DFT results

When one impact of a neutral 5 eV O atom on free monolayer of h-BN (normal incidence, aimed 0.1 Å from the highest B atom, on a line passing 0.10 Å from an B at the top and 1.38 Å from an N at the top, slab at 0 K, depths below the host's highest atom, negative above it) is calculated with r2SCAN molecular dynamics (remark: the total energy wasn't well conserved; one trajectory, not a mean), the E_kin of the slab at 112.4 fs is 2.17 eV.

When an ordered monolayer of the carboxylic acid C12H22O2 (R-COOH → RCOO* + H*, R = undec-10-enyl, H* on a surface anion) on uncoated GaN(10-10) substrate is calculated with BEEF-vdW on rev-vdW-DF2 geometries (remark: this kind of calculation missed its lab check), the grafting density σ with minimum energy per molecule (σ = 2.43, 3.04 or 4.06) is 2.43 molecules/nm².

We ran LAK with a full core hole on r2SCAN geometries on an O atom (neighbours Ga at 1.88 Å (which has 4 O), In at 2.04 Å (4 O), In at 2.07 Å (5 O); 2.35 Å from the defect) at an O vacancy (charge +2; the missing O was bonded to 2 In and 1 Ga; nearest metals In at 2.1 Å, In at 2.5 Å, Ga at 2.6 Å, Ga at 3.2 Å and Zn at 3.6 Å) in underdense amorphous InGaZnO4 of density 5.53 g/cm³ (remark: such values missed their lab check; a learned potential made the glass; includes a lasting rearrangement of the glass) and found that its change in oxygen K-edge X-ray absorption onset energy from that of the same atom without the defect is 0.18 eV and its shift of the intensity-weighted mean energy of the O K-edge absorption vs. the same atom with the defect absent is 0.05 eV.

When Na diffusion via vacancies in hexagonal VN (No. 187) (on the V sublattice, in a pair with one V vacancy) is calculated with r2SCAN (remark: this method missed its lab check; a structure wasn't relaxed in its final electronic state), the activation energy of diffusion at a fixed vacancy concentration is 2.00 eV.

When the reaction SiH2OC(CH3)(CHC(CH3)(O))* → acac* + SiH2* on Co/Si-terminated CoSi2(110) (acac: acetylacetonate) is calculated with harmonic transition-state theory on optB88-vdW//rev-vdW-DF2 (remark: the same calculation in rev-vdW-DF2 missed its lab check on barriers), the log₁₀ of the forward rate constant k_f (s⁻¹) at 200 °C is 5.3, the log₁₀ of the forward rate constant k_f (s⁻¹) at 300 °C is 6.8, the log₁₀ of the forward rate constant k_f (s⁻¹) at 400 °C is 7.9 and the log10 of the backward rate constant in site⁻¹ s⁻¹ at 300 °C and unit coverages is 8.2.

When an ordered monolayer of the phosphonic acid C6H6F9O3P (R-PO(OH)2 → RPO3H* + ½ H2, R = 1H,1H,2H,2H-perfluorohexyl) on clean Co(0001) (1-molecule cell, 2.72 molecules/nm²) is calculated with BEEF-vdW on rev-vdW-DF2 geometries (remark: this kind of calculation missed its lab check; such changes were mostly too negative), the ΔΦ is -0.96 eV.

When an O atom (bonded to 5 In at 2.21 to 2.55 Å) in In-Ga-O in the amorphous phase (In:Ga at. ratio 1:1) (defect-free quenched configuration #5) is calculated with r2SCAN with semicore states (remark: such values missed their lab check; a learned potential made the glass), the ¹⁷O C_Q is 1.76 MHz.

We ran RPBE//r2SCAN+rVV10 on the reaction O-AlMe2* + H2 → O-AlHMe* + CH4 (co-reactant's ligand exchange; following O-H* + AlMe3 → O-AlMe2* + CH4; the grafted Al is bonded to one O and one OH of the surface) on α-cristobalite SiO2(101) with a single-silanol surface concentration of 4.9 × 10¹⁴ cm⁻² (computational cell spanning 1.63 nm^2) (remark: r2SCAN+rVV10 missed its lab check on barriers) and found that its activation energy E_a measured from the adsorbed state is 1.58 eV, its E(TS) − E(separated reactants) is 1.62 eV and its transition-state energy relative to the adsorbed products is 1.43 eV.